Q: What does r²SCAN+rVV10 shifted to the HSE06 gap give for triclinic C$_{15}$H$_{11}$FO (P$\bar{1}$, No. 2)?
A: The direct absorption edge (α = 1 μm⁻¹) is 3.19 eV, the calculated E$_{onset}$ − E$_{g}$ is 0.06 eV, the direct absorption edge (α = 10 μm⁻¹) is 3.35 eV, the direct contribution to the absorption coefficient at 589 nm is 0.00 per μm and the ideal PCE at 0.5 μm absorber thickness (direct transitions only) is 2.8 %.

Task: estimate the r²SCAN shifted to the HSE06 gap result for BaLaInO4 (P21/c).
Answer: direct absorption edge (α = 1 μm⁻¹) 4.66 eV, calculated E$_{onset}$ − E$_{g}$ 0.43 eV, direct absorption edge (α = 10 μm⁻¹) 5.27 eV, direct contribution to the absorption coefficient at 589 nm 0.00 per μm and ideal PCE at 0.5 μm absorber thickness (direct transitions only) 0.0 %

Q: What does r²SCAN+rVV10 shifted to the HSE06 gap give for C14H30CuN8O2S2 (P-1)?
A: The direct absorption edge (α = 1 μm⁻¹) is 3.80 eV, the calculated E$_{onset}$ − E$_{g}$ is 0.33 eV, the direct absorption edge (α = 10 μm⁻¹) is 5.69 eV, the direct contribution to the absorption coefficient at 589 nm is 0.00 per μm and the ideal PCE at 0.5 μm absorber thickness (direct transitions only) is 0.2 %.

Q: What does r²SCAN shifted to the HSE06 gap give for rhombohedral Li$_{3}$SbSe$_{3}$ (R3c, No. 161)?
A: The direct absorption edge (α = 1 μm⁻¹) is 3.19 eV, the calculated E$_{onset}$ − E$_{g}$ is 0.37 eV, the direct absorption edge (α = 10 μm⁻¹) is 3.33 eV, the direct contribution to the absorption coefficient at 589 nm is 0.00 per μm and the ideal PCE at 0.5 μm absorber thickness (direct transitions only) is 2.7 %.

Task: estimate the r²SCAN shifted to the HSE06 gap result for β-BiB3O6 (P21/c).
Answer: direct absorption edge (α = 1 μm⁻¹) 5.80 eV, calculated E$_{onset}$ − E$_{g}$ 0.36 eV, direct absorption edge (α = 10 μm⁻¹) 5.86 eV, direct contribution to the absorption coefficient at 589 nm 0.00 per μm and ideal PCE at 0.5 μm absorber thickness (direct transitions only) 0.0 %

Task: estimate the r²SCAN shifted to the HSE06 gap result for Pb3GeO5 (P21).
Answer: direct absorption edge (α = 1 μm⁻¹) 3.56 eV, calculated E$_{onset}$ − E$_{g}$ 0.26 eV, direct absorption edge (α = 10 μm⁻¹) 4.01 eV, direct contribution to the absorption coefficient at 589 nm 0.00 per μm and ideal PCE at 0.5 μm absorber thickness (direct transitions only) 1.0 %

Q: What does r²SCAN shifted to the HSE06 gap give for orthorhombic AlNbO$_{4}$ (aluminum niobium oxide) (Pnc2, No. 30)?
A: The direct absorption edge (α = 1 μm⁻¹) is 4.88 eV, the calculated E$_{onset}$ − E$_{g}$ is 0.24 eV, the direct absorption edge (α = 10 μm⁻¹) is 5.08 eV, the direct contribution to the absorption coefficient at 589 nm is 0.00 per μm and the ideal PCE at 0.5 μm absorber thickness (direct transitions only) is 0.0 %.

Q: What does r²SCAN shifted to the HSE06 gap give for orthorhombic TlCdHfF$_{7}$ (thallium cadmium hafnium fluoride) (Cmcm, No. 63)?
A: The direct absorption edge (α = 1 μm⁻¹) is 6.38 eV, the calculated E$_{onset}$ − E$_{g}$ is 0.02 eV, the direct absorption edge (α = 10 μm⁻¹) is 6.61 eV, the direct contribution to the absorption coefficient at 589 nm is 0.00 per μm and the ideal PCE at 0.5 μm absorber thickness (direct transitions only) is 0.0 %.

Task: estimate the r²SCAN shifted to the HSE06 gap result for Sr3CaHf4O12 (Pm).
Answer: direct absorption edge (α = 1 μm⁻¹) 6.04 eV, calculated E$_{onset}$ − E$_{g}$ 0.14 eV, direct absorption edge (α = 10 μm⁻¹) 6.37 eV, direct contribution to the absorption coefficient at 589 nm 0.00 per μm and ideal PCE at 0.5 μm absorber thickness (direct transitions only) 0.0 %

Task: estimate the r²SCAN+rVV10 shifted to the HSE06 gap result for orthorhombic CsSeCN (Pnma, No. 62).
Answer: direct absorption edge (α = 1 μm⁻¹) 4.94 eV, calculated E$_{onset}$ − E$_{g}$ 0.01 eV, direct absorption edge (α = 10 μm⁻¹) 4.99 eV, direct contribution to the absorption coefficient at 589 nm 0.00 per μm and ideal PCE at 0.5 μm absorber thickness (direct transitions only) 0.0 %

Task: estimate the r²SCAN+rVV10 shifted to the HSE06 gap result for triclinic C$_{19}$H$_{15}$OP (P$\bar{1}$, No. 2).
Answer: direct absorption edge (α = 1 μm⁻¹) 3.26 eV, calculated E$_{onset}$ − E$_{g}$ 0.06 eV, direct absorption edge (α = 10 μm⁻¹) 3.34 eV, direct contribution to the absorption coefficient at 589 nm 0.00 per μm and ideal PCE at 0.5 μm absorber thickness (direct transitions only) 1.8 %

Task: estimate the r²SCAN shifted to the HSE06 gap result for triclinic La$_{3}$Mo$_{4}$O$_{16}$F (P$\bar{1}$, No. 2).
Answer: direct absorption edge (α = 1 μm⁻¹) 5.17 eV, calculated E$_{onset}$ − E$_{g}$ 0.07 eV, direct absorption edge (α = 10 μm⁻¹) 5.40 eV, direct contribution to the absorption coefficient at 589 nm 0.00 per μm and ideal PCE at 0.5 μm absorber thickness (direct transitions only) 0.0 %